cubic NbV2 intermetallic (Fd-3m) | DFT-LDA (remark: without LO-TO splitting) | highest Γ-point phonon frequency: 371 cm-1
tetragonal ordered Ga0.2Al0.8N (I4/m), +1.5% uniaxial strain along [001] | r2SCAN meta-GGA (remark: without LO-TO splitting) | highest Γ-point phonon frequency: 724 cm-1
hexagonal Ta2IrAl3 intermetallic (P6_3/mmc) | HSE06 hybrid DFT (remark: without LO-TO splitting) | highest Γ-point phonon frequency: 543 cm-1
Ni2Pt2Al (C2/m) | EAM (force field) (remark: without LO-TO splitting) | highest Γ-point phonon frequency: 303 cm-1